First-principles data

Formula  System  Theory  Result
the second transition state in the aqueous oxidation of the Si-Ge bond of Si(GeH3)(SiH3)(OH)-GeH3 (a cluster model of SiGe) by peracetic acid  3 further explicit waters, etchant at 1 mol/L, multistep oxidation; at this point: Ge-O forms, Si-Ge breaks and O-O breaks  ωB97M-V/SMD//B3LYP-D4  bond order (Wiberg) of the Si–Ge linkage to the departing fragment 0.77; IAO partial charge of the central Si 0.83 e; leaving Ge atom charge (IAO) 0.17 e
the first transition state in the aqueous oxidation of the Si-Ge bond of SiH2-Ge on an edge of a ten-atom cage cut from silicon and capped with H, as on a (100) face, with Si elsewhere (a cluster model of SiGe) by H2O2  3 further explicit waters, etchant at 1 mol/L, multistep oxidation; at this point: Si-O forms and 2 H transfers  ωB97M-V/SMD//B3LYP-D4  bond order (Wiberg) of the Si–Ge linkage to the departing fragment 0.73; IAO partial charge of the central Si 0.53 e; leaving Ge atom charge (IAO) -0.23 e; Wiberg index of the developing Si···O bond 0.34